First-principles data

amorphous In-Ga-Zn oxide (In:Ga:Zn = 1:4:1), O atom (bonded to 3 Ga; 2.22 Å from the defect) at an O vacancy holding two H (charge +2; as one H on metal and a hydroxyl; the missing O was bonded to 1 In, 1 Ga and 1 Zn; nearest metals Ga at 2.0 Å, In at 2.2 Å, Zn at 2.2 Å, Ga at 3.2 Å and Ga at 3.8 Å); HSE06 on r²SCAN geometries (remark: such values missed their lab check; a learned potential made the glass); ¹⁷O quadrupole coupling C_Q (eQV_zz/h) 4.58 MHz
4H-carborundum, Mg_{Si}–B_{Si} center, in its lowest form at each charge; DD-r²SCAN (remark: the spin is unsure; not checked against measurements); E(2-/-) - E_VBM 1.28 eV; pressure coefficient of the (-1/-2) charge transition level with respect to the valence band edge 3 meV/GPa; pressure dependence of the (-1/-2) level depth below EC, d(EC − ET)/dP 0 meV/GPa
oxygen vacancy close to the interface between amorphous SiO₂ and (2̄01) β-Ga₂O₃, 3.1 Å into the amorphous SiO2 from interface 2, at a site bonded to 2 Si; DFT-HSE06 (remark: one site in one model); net magnetic moment (spin only) in charge state +1 1 μ_B; closest Si–Si distance across the vacancy at charge +1 4.16 angstrom; highest Hirshfeld atomic spin density, on Si, q = +1 0.63 μ_B
H₃PO₄-mediated Si–N bond cleavage in the Si(OH)₃-NH₂ cluster model of SiN_x in water, no further explicit waters, etchant at 1 mol/L, associative path; ωB97M-V/SMD//B3LYP-D4 (remark: this method missed its lab check); Gibbs energy change ΔG for forming the prereaction complex from the separated reactants at 25 °C -14.4 kJ/mol; Gibbs free energy of the first transition state (Si-O bond formation) relative to the separated reactants at 25 °C -6.9 kJ/mol; ΔG(separated reactants → intermediate adduct) at 25 °C -41.5 kJ/mol; ΔG of TS2 vs. separated reactants (Si–N cleavage, 25 °C) -19.7 kJ/mol; free energy of the product complex with respect to the isolated reactants at 25 °C -80.1 kJ/mol
Ni₂Al₃ [P3̄m1], point defect Ta_{Ni}, rich limits set by the pure elements or spontaneous vacancies, ignoring other compounds; optB86b-vdW on r²SCAN geometries (remark: not checked against measurements; may not be converged with the cell's size); dissolution energy of Ta from bulk Ta (Ni-rich) 3.93 eV; dissolution energy of Ta from bulk Ta (Al-rich) 2.38 eV
alpha-Al2O3 [R-3c], F on O's site next to Mg on Al's site, charge -1, spin 1/2, about C1 symmetry, nucleus: Al with 5 O at 1.83 to 2.04 Å, with the most spin; r²SCAN on HSE06 geometries (remark: this charge is never the stable one; the isotropic part lacks core polarization); ²⁷Al isotropic hyperfine coupling constant 788 MHz; ²⁷Al anisotropic hyperfine constant b (A∥ = a + 2b) 28.1 MHz
F-terminated m-HfO₂(1̄11) (18.3 F nm⁻²), F atom (bonded to H, and to Hf of the surface; donating an H bond to F) of intact adsorbed HF, coverage 0.76 per nm²; HSE06 ΔSCF on r²SCAN+rVV10 geometries (remark: not checked against measurements; the surface is metastable, as it has a lower form; a bond of the surface opens); F 1s binding energy shift relative to F bonded to H in gas-phase HF -0.62 eV
gaseous GeMeF2, name: difluoro(methyl)germanium; binary-encounter-Bethe (BEB) theory on G0W0 levels//ωB97X-D3(BJ) (remark: not checked against measurements); electron collisional ionisation rate coefficient in a Maxwellian plasma with kT_e = 2 eV 1e-16 m³/s; electron collisional ionisation rate coefficient in a Maxwellian plasma with kT_e = 3 eV 9.6e-16 m³/s; electron collisional ionisation rate coefficient in a Maxwellian plasma with kT_e = 5 eV 7.5e-15 m³/s; electron collisional ionisation rate coefficient in a Maxwellian plasma with kT_e = 10 eV 4.6e-14 m³/s
W(CO)6 adsorbed on Si(111), with one CH3 on each top Si atom, coverage 0.87 per nm², intact; rev-vdW-DF2//r²SCAN+rVV10 (remark: not checked against measurements); energy of adsorption, negative when adsorption is favorable -0.28 eV
alpha-quartz silicon dioxide, Naᵢ–N_{O} center, charge -1, spin 1/2, about C1 symmetry, nucleus: O with 2 Si at 1.59 to 1.66 Å, 1.66 Å from the atom with the most spin; DFT-HSE06 (remark: this charge is never the stable one); spin-up minus spin-down p occupation in the atom's PAW sphere 0.007 electrons
tungsten silicide [I4/mmm], vacancy-assisted palladium migration, on W's site, paired with a vacancy of W; DFT-r2SCAN (remark: not checked against measurements; may not be converged with the cell's size); vacancy–solute binding energy, positive for attraction 0.33 eV
hydroxylated m-ZrO₂ ((1̄11)) with surface densities of 2.3 terminal OH, 2.3 bridging OH and 2.3 H₂O per nm², reaction O-H* + ZrCp(NMe2)3 → O-Zr(C5H5)(NMe2)2* + HNMe2 (first ligand exchange), 1.33 nm² cell; rev-vdW-DF2//r²SCAN+rVV10 (remark: r2SCAN+rVV10 missed its lab check on barriers; a lower path may exist); activation energy with respect to the adsorbed reactant 0.19 eV; transition-state energy relative to the separated reactants -0.70 eV; reverse barrier from the adsorbed products 0.32 eV